At the PBE level, a sheet of Zr2SSe3 shows an average electron effective mass of 0.88 m0.
At the LDA level, PtZrSe4 [P-3m1] shows a N(E) within ~0.2 eV of E_F of 0.189 states/eV per atom.
According to PBEsol, ScInO3 [P6_3/mmc] (fixed InAlO3 cell) has a calculated bandgap of 3.29 eV.
According to PBEsol, GaB3N2As2 [R3m] has a N(E) within ~0.2 eV of E_F of 0.039 states/eV per atom.